First-principles data

## H-terminated Si(110) except at the reaction site, reaction H2Se(g) → SeH* + H* (dissociative adsorption) at two bonded surface atoms (bare Si and bare Si), A = 1.25 nm² per surface cell
r2SCAN+rVV10 results
new Se-Si bond length in the product: 2.31 Å
new H-Si bond length in the product: 1.49 Å